DFT results

Crystal	Symmetry	Theory	Result
Fe2CrSe4	P-1, #2	r2SCAN meta-GGA	second-order elastic constant C11 86.9 GPa; second-order elastic constant C12 37.7 GPa; second-order elastic constant C13 38.8 GPa; second-order elastic constant C22 120 GPa; second-order elastic constant C23 41.2 GPa; second-order elastic constant C33 106 GPa
Y6PtTe5	C2/m, #12	r2SCAN+rVV10	second-order elastic constant C46 12.2 GPa
Ba2BiVO6	Cmc21, #36	r2SCAN meta-GGA	second-order elastic constant C11 97.8 GPa; second-order elastic constant C12 19.8 GPa; second-order elastic constant C13 43.3 GPa; second-order elastic constant C22 44.4 GPa; second-order elastic constant C23 28.7 GPa; second-order elastic constant C33 111 GPa
PdH2S4O14	P21/c, #14	r2SCAN+rVV10	second-order elastic constant C44 16.5 GPa; second-order elastic constant C55 10.2 GPa; second-order elastic constant C66 19.1 GPa; second-order elastic constant C15 3.5 GPa; second-order elastic constant C25 6.3 GPa; second-order elastic constant C35 -3.8 GPa